| Formula | Space group | System | Method | Remark | Result |
|---|---|---|---|---|---|
| anti-K2NiF4-type Ca₄Sb₂O | - | Ca self-interstitial, at the defect's most favorable μ limit | r²SCAN+rVV10 with HSE06 band edges | further charges may be stable | energy of formation for net charge +2 with the electron chemical potential at the VBM -0.49 eV; energy of formation for net charge +1 with the electron chemical potential at the VBM 1.02 eV |
| monoclinic Sr₃CaHf₄O₁₂ | No. 6 | Nb on the Hf site, Wyckoff 2c, x = 0.49, y = 0.25, z = 0.97, in the chemical potential limit that most favors the defect | r²SCAN with HSE06 band edges | further charges may be stable | energy of formation for net charge +1 with the electron chemical potential at the VBM -3.88 eV; energy of formation for net charge 0 with the electron chemical potential at the VBM 0.65 eV; energy of formation for net charge -1 with the electron chemical potential at the VBM 5.58 eV; energy of formation for net charge -2 with the electron chemical potential at the VBM 11.01 eV; energy of formation for net charge -3 with the electron chemical potential at the VBM 17.89 eV |
| tetragonal Hf₂MnIr | No. 123 | - | r2SCAN meta-GGA | - | principal EFG component Vzz at the Ir site 24.8 ×10²¹ V/m²; Ir quadrupolar asymmetry parameter ηQ 0.00; magnitude of e²qQ/h at the Ir site 490 MHz; highest ν_NQR(Ir) 245 MHz |
| monoclinic Ba(O₂)₂ | No. 15 | - | HSE06 hybrid DFT | - | calculated direct band gap 0.61 eV |
| YAg2ScO4 | P-3m1 | electrons | r²SCAN+SOC | - | maximum power factor divided by relaxation time at 900 K with a Seebeck coefficient magnitude of at least 100 μV/K 20 ×10¹⁰ W/(m K² s) |
| R-3m SrZrN2(10-14) on Fm-3m CaO(100) | - | - | r²SCAN+rVV10 with HSE06 band edges | - | valence-band edge of SrZrN₂ above that of CaO 2.37 eV; conduction-band edge of SrZrN₂ above that of CaO -1.79 eV |
| orthorhombic WNi₆Ir | No. 69 | - | r2SCAN meta-GGA | - | W quadrupolar asymmetry parameter ηQ 0.18; principal EFG component Vzz at the Ir site 7.14 ×10²¹ V/m²; Ir quadrupolar asymmetry parameter ηQ 0.64; magnitude of e²qQ/h at the Ir site 141 MHz; highest ν_NQR(Ir) 75.1 MHz |
| marcasite FeTe₂ | - | at the r2SCAN geometry | G0W0 from r²SCAN, plus r²SCAN's shift by spin-orbit coupling | - | calculated direct band gap 1.16 eV |